NiSi on SiGe(001) by r²SCAN -> interface energy 1.49 J/m^2
BaSi6 on SiGe(001) by r²SCAN -> interface energy 0.0438 J/m^2